First-principles data

* Sr2CuSi in R3m, no. 160, Ca substitutional on Sr (site 2 of 2), 1 in every 26 substituted: DFT (r2SCAN) lattice constant a 4.208 Å, lattice constant c 24.59 Å, mean distance from the doped site to its 6 nearest neighbours 3.069 Å, change in volume per atom -0.541 %
* Fe2ZrO5 in Cmcm, no. 63, neutral Fe-site vacancy, 48-atom supercell, referenced to the pure elements: r²SCAN+rVV10 (remark: doubtful: it includes the strain energy of another functional's geometry) defect formation energy 5.44 eV
* PbZnSeTe in P3m1, sheet, 2 layers: SOGGA computed smallest direct gap 0.592 eV
* Ag5Sn in R32, no. 155: rev-vdW-DF2 density of states within about 0.4 eV of the Fermi level 0.282 states/eV per atom